At the r2SCAN+rVV10 level, the reaction C4H7O2* → C3H7* + CO2 at a full inhibitor layer of butanoic acid (bound by nPrCOOH → C4H7O2* + ½ H2; 5.6 per nm²) on bare TiN(100) (1.78 nm² cell) (remark: this method missed its lab check on layers' densities and losses; a higher saddle may lie on the way) shows an activation energy (E_act) of 3.18 eV.